DFT results

1. RbScVBr6 (P-31c): r2SCAN+U+rVV10 effective density of valence states at 300 K 1.7e+21 per cm³, distance to the next valence band of its spin 0.00 eV, distance to the valence top of the other spin 1.60 eV